formula & symmetry & system & method & remark & phonon thermal conductivity at 300 K and a defect density of 1 × 10¹⁷ cm⁻³ [W/(m K)] & lattice component of the thermal conductivity at 300 K with 1 × 10¹⁸ defects per cm³ [W/(m K)] & phonon contribution to the thermal conductivity at 300 K with 1 × 10¹⁹ defects per cm³ [W/(m K)] & phonon thermal conductivity at 300 K and a defect density of 1 × 10²⁰ cm⁻³ [W/(m K)] \\
\hline
4H-SiC & P63mc & Ni on C's site, 4H polytype, quasi-cubic (k) C site, neutral, averaged over directions & r²SCAN + T-matrix and Boltzmann transport & this method missed its lab check & 423 & 385 & 270 & 121 \\